Boltzmann equation in PET-MAD, on a structure that the potential relaxed and DFT didn't predicts that Ag2 Hf3 Pb1 S8 in P4332 (temperature: 300) has a MLIP-BTE ⟨κ_lat⟩ at room temperature of 1.20 W/m·K, a lattice thermal conductivity (LTC) along the highest-LTC direction, MLFF-based BTE, 300 K of 1.20 W/m·K, a min. principal κL (300 K, BTE, MLIP) of 1.20 W/m·K, a max-to-min anisotropy ratio of the phonon thermal conductivity at room temperature from BTE calculations with a machine-learned force field of 1.00, an average lattice thermal conductivity without isotope scattering at room temperature from the Boltzmann transport equation with a machine-learned interatomic potential of 1.20 W/m·K and an average fractional linewidth Γ/ω at room temperature from the phonon BTE with an ML potential of 3.94 %.
r2SCAN meta-GGA predicts that Ag8 In4 La1 in I4/mcm has a bulk modulus B of 81 GPa.
r2SCAN meta-GGA gives ScAu4 in I4/m a 300 K resistivity of 8-nm-wide square nanowires calculated with the r²SCAN functional of 27.5 μΩ-cm.
r2SCAN+DMFT at 600 K predicts that Mg3VO4 in Cmmm (double counting: following, kelvin: 600) has a magnetic-ion share of the DMFT DOS at the gap edge where that share is smaller (0 if gapless or if a wide band sets the gap) of 89 %.